Calculated properties

Task: estimate the r2SCAN meta-GGA result for the Σ51 (551)[1-10] symmetric tilt grain boundary in fcc Ir.
Answer: minimum Ir-Ir distance 2.40 Å